- In4CN2O [I-42m]: hybrid DFT (HSE06) atomic volume 16 Å³ per atom
- SrPdCuZn [R3m]: DFT-PBEsol incompressibility 57 GPa
- Tl2CuPSe2 [I-4m2]: optB86b-vdW (remark: doubtful: it includes the strain energy of another functional's geometry) ΔE_f 0.0 eV atom⁻¹
- wurtzite zinc sulfide: DFT (r2SCAN) a-axis lattice constant 3.806 Å, cell length c 6.245 Å, theoretical density 4.130 g/cm³, mean distance to the closest neighbouring atom 2.334 Å, mean separation ⟨d⟩ between zinc and its 4 closest neighbors 2.335 Å [measured: a = 3.81, c = 6.26 Å (α, 300 K), density 4.09 g/cm³ (wurtzite 2H, X-ray density)]
- AuBr3 (gold(III) bromide) [P-1], under 4.5 GPa: HSE06+D3 distance from gold to the furthest atom in its first coordination sphere 2.470 Å, volumetric strain -22.00 %
- Mg2Ir2P [P4/mbm]: TM DOS near E_F (about ±0.2 eV) 0.519 states/eV per atom
- TaW3Si8 [Pmmm]: hybrid DFT (HSE06) incompressibility 229 GPa
- Pd4Se [P-42_1c], +3.6% [001] uniaxial strain: DFT (r2SCAN) DOS near E_F (about ±0.2 eV) 0.465 states/eV per atom, E_strain 4.276 meV per atom, applied uniaxial stress (σ > 0 for tension) 2.200 GPa
- Zn3Cd3SeTe5 [P3m1], under 1.5 GPa: r2SCAN0 theoretical E_g 2.1 eV
- AlCu3 [P4/mmm]: hybrid DFT (HSE06) DOS near E_F (about ±0.4 eV) 0.225 states/eV per atom
- PdAu [Pmmn]: DFT (r2SCAN) (remark: doubtful: the average over energy may be far from the value at the Fermi level itself, and can even change the other way) DOS near E_F (about ±0.2 eV) 0.845 states/eV per atom, average v_F 3.466 10⁵ m/s
- Cd4ZnS2Te3 [R3m]: hybrid DFT (HSE06) (remark: without LO-TO splitting) maximum zone-center phonon frequency (no LO-TO splitting) 306 cm^-1
- BaSrTe2 [R3m]: MACE-MPA-0 (machine-learned potential) (remark: without LO-TO splitting) maximum zone-center phonon frequency (no LO-TO splitting) 139 cm^-1
- CoTi3 [Immm]: DFT (r2SCAN) wavenumber of the lowest-lying optical phonon at the Brillouin zone centre (negative if imaginary) 143.7 cm^-1
- Au3AgLa2Si4 [C222]: DFT (r2SCAN) DOS near E_F (about ±0.4 eV) 0.251 states/eV per atom, ω_max(Γ) of the simulation cell 418.5 cm^-1, excess enthalpy over a mechanical mixture of I4/mmm LaAg2Si2 and I4/mmm LaAu2Si2 -6.062 meV per atom
- SiN2 [Pa-3], +2% uniaxial strain along [111]: DFT (r2SCAN) (remark: without LO-TO splitting) maximum zone-center phonon frequency (no LO-TO splitting) 1008 cm^-1
- CuPtHf4 [P4/mmm]: DFT-PBEsol atomic volume 19 Å³ per atom
- CuZr2P [Amm2]: DFT-PBEsol (remark: without LO-TO splitting) maximum zone-center phonon frequency (no LO-TO splitting) 353 cm^-1
- Zn5STe4 [I-4m2]: DFT-PBEsol (remark: doubtful) static relative permittivity 11
- CdPb4STe4 [R-3m]: DFT (LDA) theoretical E_g 0.4 eV
- Sn2SrTe3 [P-3m1]: rSCAN theoretical E_g (direct) 0.890 eV
- LiNa3Cl3Br [P4/mmm]: DFT-PBEsol atomic volume 22 Å³ per atom
- Co3MoTi4 [P4/mmm]: MS0 atomic volume 14 Å³ per atom
- BiGaZn2O6 [R3]: hybrid DFT (HSE06) (remark: doubtful) m_h* (harmonic average over directions) 2.719 m₀
- CuTi4C2Sb [P-6m2]: DFT-PBEsol (remark: doubtful: the cell is unstable against strain in DFT) c11 247.0 GPa, c12 121.2 GPa, c13 99.97 GPa, c33 217.8 GPa, c44 -39.29 GPa
- AuCs2I [R-3m]: DFT-PBEsol wavenumber of the lowest-lying optical phonon at the Brillouin zone centre (negative if imaginary) 39.80 cm^-1, ⟨ε_∞⟩ 3.330, static refractive index n(0) averaged over directions 1.825, optical birefringence (extraordinary minus ordinary) 0.005
- Al2PtCo2La [Cccm]: DFT (r2SCAN) ΔE_f -0.6 eV atom⁻¹
- GaPO2S2 [P1]: WC ΔE_f -1.3 eV atom⁻¹
- SrTiF6 (strontium hexafluorotitanate) [Fm-3m]: DFT-PBEsol (remark: without LO-TO splitting) maximum zone-center phonon frequency (no LO-TO splitting) 634 cm^-1
- CaAlGaPo4 [I222]: PET-MAD-S 1.6+D3(BJ) (machine-learned potential) ΔE_f -0.6 eV atom⁻¹
- TiTa2Mg [P4/mmm]: MACE-MPA-0 (machine-learned potential) c11 218.8 GPa, c12 54.03 GPa, c13 86.49 GPa, c33 169.3 GPa, c44 71.71 GPa
- RhAsO4 [Cmmm], in the RhSbO4 lattice: MS-PBEl DOS near E_F (about ±0.2 eV) 0.274 states/eV per atom